Computed values

When unstrained MnPd (CuAuI type, P4/mmm) is measured, the ordered moment is 4.4 μB (for Mn, 298 K, neutron diffraction). Calculations on L10 MnPd (P4/mmm) (-0.75% uniaxial strain along [110]) with DFT-PBEsol yield a density of states within about 0.4 eV of the Fermi energy of 0.544 states/eV per atom, an ω_max(Γ) of the simulation cell of 221.4 cm-1, a largest on-site spin moment of 3.835 μ_B, a strain-induced change in total energy of 0.519 meV per atom and a uniaxial stress (tension positive) of -1.353 GPa.
Calculations on TiRh4Al3 (P4/mmm) with DFT-HSE06 yield a compression modulus of 219 GPa.